Computed values

α-cristobalite SiO2(101) with 4.9 single silanols per nm², recoil ejection of Si(OH) from the surface, kick along the outward normal to the group Si(OH) as a whole, which has 3 Si-O bonds to the surface and whose Si lies 1.59 Å below the highest atom, 1.63 nm² cell at 0 K, one trajectory after a recoil of 25.19 eV
functional: r2SCAN molecular dynamics
net restoring force F acting on the recoiling Si(OH) at 5.23 fs: 9.80 eV/Å
net restoring force F acting on the recoiling Si(OH) at 10.66 fs: 12.16 eV/Å
net restoring force F acting on the recoiling Si(OH) at 17.54 fs: 8.13 eV/Å
net restoring force F acting on the recoiling Si(OH) at 25.41 fs: 5.85 eV/Å
net restoring force F acting on the recoiling Si(OH) at 34.8 fs: 2.88 eV/Å
net restoring force F acting on the recoiling Si(OH) at 45.87 fs: 2.28 eV/Å